dissociation of adsorbed CHC to adsorbed CH and C on the Ru(0001) surface with atomic oxygen preadsorbed at a coverage of 3.9 nm⁻², supercell area of 1.02 nm² / optB88-vdW//rev-vdW-DF2 (remark: not checked against measurements) / reaction energy relative to isolated adsorbed species, without coadsorbate interactions: 0.27 eV
(2×1)-O/Mo(110) with 1/2 ML of O at 3-fold sites, reaction SiMe3(NMe2) → C5H14NSi* + H* (by C-H scission, on the surface's metal atoms; SiMe3(NMe2) = (dimethylamino)trimethylsilane), surface cell area 1.12 nm² / rev-vdW-DF2//r2SCAN+rVV10 (remark: not checked against measurements) / reaction energy before product desorption, relative to the separated reactants, with the surface annealed: -0.50 eV